Computed values

LiTcO4 (Cmcm) by r2SCAN meta-GGA => clamped-ion dielectric permittivity ε(∞) 3.08, minimum optical vibrational frequency 85 cm^-1, frequency of the highest optical mode at the Γ point (LO–TO splitting included) 1004 cm^-1, frequency of Li vibrating in phase with its periodic images 300 cm^-1
MgBe2Cl6 (C2) by r2SCAN meta-GGA => clamped-ion dielectric permittivity ε(∞) 2.80
AuCuI2 (Cccm) by r2SCAN meta-GGA => clamped-ion dielectric permittivity ε(∞) 5.26
ZnSb2O3Cl2 (Pnma) by r2SCAN meta-GGA => clamped-ion dielectric permittivity ε(∞) 3.99
Na2CsPS4 (Pmn21) by r2SCAN meta-GGA => clamped-ion dielectric permittivity ε(∞) 3.66
Cu3KSe2 (P-3m1) by r2SCAN meta-GGA => clamped-ion dielectric permittivity ε(∞) 5.95
ZrNBr (Pmmn) by r2SCAN meta-GGA => clamped-ion dielectric permittivity ε(∞) 5.27
ordered K0.5Na0.5BeF3 (C2/c) by r2SCAN meta-GGA => clamped-ion dielectric permittivity ε(∞) 1.86
VCuO3 (R3c) by r2SCAN meta-GGA => clamped-ion dielectric permittivity ε(∞) 17.46, frequency of the lowest Γ-point optical mode 121 cm^-1, frequency of the highest optical mode at the Γ point (LO–TO splitting included) 780 cm^-1, average frequency of the IR-active modes 251 cm^-1
Na2CuP (Cmcm) by r2SCAN meta-GGA => clamped-ion dielectric permittivity ε(∞) 8.79, minimum optical vibrational frequency 108 cm^-1, frequency of the highest optical mode at the Γ point (LO–TO splitting included) 396 cm^-1, frequency of Na vibrating in phase with its periodic images 158 cm^-1
Ba3Lu4P6O24 (P21) by r2SCAN meta-GGA => clamped-ion dielectric permittivity ε(∞) 2.84, frequency of the lowest Γ-point optical mode 40 cm^-1, frequency of the highest optical mode at the Γ point (LO–TO splitting included) 1181 cm^-1
BaCs4I6 (C2/m) by r2SCAN meta-GGA => clamped-ion dielectric permittivity ε(∞) 2.69
Zn2Mg2KP3 (R-3m) by r2SCAN meta-GGA => clamped-ion dielectric permittivity ε(∞) 8.49, frequency of the lowest Γ-point optical mode 45 cm^-1, frequency of the highest optical mode at the Γ point (LO–TO splitting included) 396 cm^-1, average frequency of the IR-active modes 47 cm^-1
KSn2SbTe4 (R-3m) by r2SCAN meta-GGA => clamped-ion dielectric permittivity ε(∞) 22.57
BaH2S2 (Cmc21) by r2SCAN meta-GGA => clamped-ion dielectric permittivity ε(∞) 3.57
Pb2NaRbTe3 (R3m) by r2SCAN meta-GGA => clamped-ion dielectric permittivity ε(∞) 9.32, frequency of the lowest Γ-point optical mode 27 cm^-1, frequency of the highest optical mode at the Γ point (LO–TO splitting included) 240 cm^-1
Ba6B14O27 (C2) by r2SCAN meta-GGA => clamped-ion dielectric permittivity ε(∞) 2.63, frequency of the lowest Γ-point optical mode 13 cm^-1, frequency of the highest optical mode at the Γ point (LO–TO splitting included) 1567 cm^-1
CdYCsSe3 (Cmcm) by r2SCAN meta-GGA => clamped-ion dielectric permittivity ε(∞) 5.08
LiRaBr3 (R-3c) by r2SCAN meta-GGA => clamped-ion dielectric permittivity ε(∞) 3.49
CaCs2Cl4 (I4/mmm) by r2SCAN meta-GGA => clamped-ion dielectric permittivity ε(∞) 2.51
Zr4Li6S11 (C2/m) by r2SCAN meta-GGA => clamped-ion dielectric permittivity ε(∞) 7.20, frequency of the lowest Γ-point optical mode 51 cm^-1, frequency of the highest optical mode at the Γ point (LO–TO splitting included) 431 cm^-1, average frequency of the IR-active modes 97 cm^-1
RbCl5 (Cm) by r2SCAN meta-GGA => clamped-ion dielectric permittivity ε(∞) 3.49
Ti3Ga2Ca3O12 (Ia-3d) by r2SCAN meta-GGA => clamped-ion dielectric permittivity ε(∞) 3.86, frequency of the lowest Γ-point optical mode 112 cm^-1, frequency of the highest optical mode at the Γ point (LO–TO splitting included) 862 cm^-1
GaAuZr (F-43m) by r2SCAN meta-GGA => clamped-ion dielectric permittivity ε(∞) 19.66, frequency of the lowest Γ-point optical mode 165 cm^-1, highest vibrational frequency 206 cm^-1
K2SiAs2 (Ibam) by r2SCAN meta-GGA => clamped-ion dielectric permittivity ε(∞) 5.63
barium azide (C2/m) by HSE06 hybrid DFT => clamped-ion dielectric permittivity ε(∞) 2.63, frequency of the lowest Γ-point optical mode 111 cm^-1, frequency of the highest optical mode at the Γ point (LO–TO splitting included) 2315 cm^-1
Os3Lu8O12F24 (P-4m2) by r2SCAN meta-GGA => clamped-ion dielectric permittivity ε(∞) 2.26, frequency of the lowest Γ-point optical mode 28 cm^-1, frequency of the highest optical mode at the Γ point (LO–TO splitting included) 1035 cm^-1
ErTlP2Se6 (P21) by r2SCAN meta-GGA => clamped-ion dielectric permittivity ε(∞) 7.55
ZrCs2As2O6 (P-3m1) by r2SCAN meta-GGA => clamped-ion dielectric permittivity ε(∞) 3.49, minimum optical vibrational frequency 48 cm^-1, frequency of the highest optical mode at the Γ point (LO–TO splitting included) 752 cm^-1, maximum refractive index n over all polarization directions 1.93, largest principal Born effective charge of Zr 6.50 e
scandium carbodiimide (C2/m) by r2SCAN meta-GGA => clamped-ion dielectric permittivity ε(∞) 4.32
CdRb2SiTe4 (I-42m) by r2SCAN meta-GGA => clamped-ion dielectric permittivity ε(∞) 5.91
NbCO4 (Cmm2) by DFT (PBE) => clamped-ion dielectric permittivity ε(∞) 3.84, frequency of the lowest Γ-point optical mode 91 cm^-1, frequency of the highest optical mode at the Γ point (LO–TO splitting included) 1740 cm^-1, summed width of the hyperbolic frequency windows 689 cm^-1, wavenumber of the lowest infrared-active vibration 91 cm^-1